Calculated properties

gaseous Ru(CO)3(py), name: tricarbonyl(pyridine)ruthenium
functional: binary-encounter-Bethe (BEB) theory on Hartree-Fock orbitals with an ωB97M-V threshold
remark: not checked against measurements; Hartree-Fock's electronic state may differ from DFT's
Maxwellian-averaged ionization rate coefficient at an electron temperature of 2 eV: 1.1e-15 m³/s
Maxwellian-averaged ionization rate coefficient at an electron temperature of 3 eV: 6.6e-15 m³/s
Maxwellian-averaged ionization rate coefficient at an electron temperature of 5 eV: 3.5e-14 m³/s
Maxwellian-averaged ionization rate coefficient at an electron temperature of 10 eV: 1.7e-13 m³/s